According to PBEsol, a Ba2 Hf1 O4(001) slab (I4/mmm, no. 139) (slab thickness = 13.3 Å) has a mean nearest-neighbour (NN) spacing of 2.263 Å, a z_max − z_min of the slab's atomic positions of 10.85 Å and a shortest interatomic distance of 2.053 Å. At the HSE06 level, a Rb2 Se5(010) slab (C2/m, no. 12) (slab thickness = 8.5 Å) shows a mean nearest-neighbour (NN) spacing of 2.668 Å, a z_max − z_min of the slab's atomic positions of 7.824 Å and a shortest interatomic distance of 2.327 Å. At the HSE06 level, an O3 Sn1 Zn1(010) slab (Pnc2, no. 30) (slab thickness = 7.8 Å) shows a mean nearest-neighbour (NN) spacing of 1.993 Å, a z_max − z_min of the slab's atomic positions of 6.112 Å and a shortest interatomic distance of 1.934 Å. According to PBEsol, a slab model of the (010) surface of Fe1 Pd5 (ca. 11 Å thick, outermost palladium exchanged for copper) has a mean nearest-neighbour (NN) spacing of 2.553 Å, a thickness d from the bottommost to the topmost atom of 9.037 Å and a shortest interatomic distance between a substituted site and the remainder of the film of 2.496 Å.